Computed values

With r2SCAN, we obtain for La3SiN4F (Pnma, No. 62) (calculated at 300 K) a lattice thermal conductivity of 2.4 W/(m K), an isotopically pure lattice thermal conductivity of 2.5 W/(m K), a lattice thermal conductivity in 100 nm grains of 1.9 W/(m K), a lattice thermal diffusivity of 1.1 mm²/s, an isochoric heat capacity of 2.22 MJ/(m³ K) and a heat capacity weighted anharmonic linewidth percent of frequency of 2.7.

With HSE06 with spin–orbit coupling, we obtain for free holes in Bi2AlLiRb2 (Ibam, No. 72) a Seebeck coefficient at 900 K (doping 1e+18 per cm³) of 124 μV/K, a Seebeck coefficient at 900 K (doping 1e+19 per cm³) of 336 μV/K, a Seebeck coefficient at 900 K (doping 1e+20 per cm³) of 165 μV/K and a Seebeck coefficient at 900 K (doping 1e+21 per cm³) of 68 μV/K.